## an extra F atom in amorphous Ru72B28, in one cell, at the highest saddle of the easiest endless path, with nearby atoms B 1.89, Ru 2.11, Ru 2.22, Ru 2.27, Ru 2.28 Å away, without zero-point energy
PBEsol on rescaled r2SCAN geometries results
remark: not checked against measurements; for H in metallic glasses such barriers are mostly above the measured ones; a learned potential made the glass
activation energy of permeation (per atom, from F2 gas): 1.72 eV

## excess chlorine atom in a-Ta$_{50}$C$_{25}$N$_{25}$, mean over sampled cells, zero-point vibrations neglected
RPBE on rescaled r2SCAN geometries results
remark: not checked against measurements; for H in metallic glasses such barriers are mostly above the measured ones; a learned potential made the glass
activation energy of permeation (per atom, from Cl2 gas): 4.08 eV

## an extra H atom in amorphous Ta4N, mean over cells, without zero-point energy
PBEsol on rescaled r2SCAN geometries results
remark: not checked against measurements; for H in metallic glasses such barriers are mostly above the measured ones; a learned potential made the glass
activation energy of permeation (per atom, from H2 gas): 0.00 eV
activation energy of diffusion: 0.67 eV

## excess nitrogen atom in a-Ta$_{75}$Si$_{25}$, single cell, highest saddle along the lowest-barrier percolating path, neighbours Ta at 1.93, 1.95, 2.03, 2.38 Å, no ZPE
RPBE on rescaled r2SCAN geometries results
remark: not checked against measurements; for H in metallic glasses such barriers are mostly above the measured ones; a learned potential made the glass
activation energy of permeation (per atom, from N2 gas): 0.19 eV
activation energy of diffusion: 2.43 eV

## excess argon atom in a-WN, mean over sampled cells, zero-point vibrations neglected
PBEsol on rescaled r2SCAN geometries results
remark: not checked against measurements; leaves out a cell with no converged saddle; for H in metallic glasses such barriers are mostly above the measured ones; a learned potential made the glass
activation energy of permeation (per atom, from Ar gas): 8.98 eV

## excess chlorine atom in a-Ta$_{50}$Si$_{20}$N$_{30}$, in one cell, at the highest saddle of the easiest endless path, with nearby atoms Ta 2.50, Si 2.54, Ta 2.54, N 2.56, Si 2.60, Ta 2.62, N 2.65 Å away, without zero-point energy
DFT-r2SCAN results
remark: not checked against measurements; the chain of hops may not join up in DFT; for H in metallic glasses such barriers are mostly above the measured ones; a learned potential made the glass
activation energy of permeation (per atom, from Cl2 gas): 2.82 eV

## excess sulfur atom in a-TiSi, single cell, highest saddle of the easiest percolating path, neighbours Si 2.20, Ti 2.25, Ti 2.32, Ti 2.33 Å, no ZPE
RPBE on rescaled r2SCAN geometries results
remark: not checked against measurements; one hop may have a higher saddle; an unconverged hop may be higher; for H in metallic glasses such barriers are mostly above the measured ones; a learned potential made the glass
activation energy of permeation (per atom, from triplet S2 gas): 0.78 eV

## an extra S atom in amorphous Ta4N5, in one cell, at the highest saddle of the easiest endless path, with nearby atoms N 1.60, Ta 2.45, Ta 2.47, Ta 2.66, Ta 2.92, Ta 3.12 Å away, without zero-point energy
DFT-r2SCAN results
remark: not checked against measurements; for H in metallic glasses such barriers are mostly above the measured ones; a learned potential made the glass
activation energy of permeation (per atom, from triplet S2 gas): 2.82 eV